DFT results

1. ScPdGa [#187]: r2SCAN-L density of states N(E) averaged over approximately E_F ± 0.2 eV 0.578 states/eV per atom, mean magnitude of the group velocity on the Fermi surface 4.425 10⁵ m/s
2. manganese metal(0001) slab [#194], d_slab = 5.9 Å: vdW-DF3-opt1 density of states N(E) averaged over approximately E_F ± 0.2 eV 1.867 states/eV per atom
3. Y3PtIn3Sn2(10-10) slab [#189], d_slab = 19.5 Å: optPBE-vdW density of states N(E) averaged over approximately E_F ± 0.2 eV 0.442 states/eV per atom
4. Cr5Mn [C2/m]: PBEsol density of states N(E) averaged over approximately E_F ± 0.2 eV 0.988 states/eV per atom, arithmetic mean of the Voigt and Reuss shear moduli 132.6 GPa, Young's modulus (Voigt–Reuss–Hill average) 344.7 GPa, Poisson's ratio ν_H in the Hill approximation 0.300, polycrystalline longitudinal elastic wave velocity v_l 7.658 km/s, polycrystalline transverse sound velocity 4.093 km/s
5. TiNb3C2P2(11-20) slab [#156], d_slab = 4.9 Å: r2SCAN+SOC density of states N(E) averaged over approximately E_F ± 0.2 eV 0.456 states/eV per atom
6. PtAu3, (11-20) film, about 7 Å thick ({110} on the underlying cubic axes), with Pd for the outermost Au: HSE06 density of states N(E) averaged over approximately E_F ± 0.2 eV 0.532 states/eV per atom
7. CaAuIn2 [#63]: HSE06 (remark: doubtful) density of states N(E) averaged over approximately E_F ± 0.2 eV 0.272 states/eV per atom
8. Ta2WMn(001) slab [#51], d_slab = 8.8 Å: LDA density of states N(E) averaged over approximately E_F ± 0.2 eV 0.875 states/eV per atom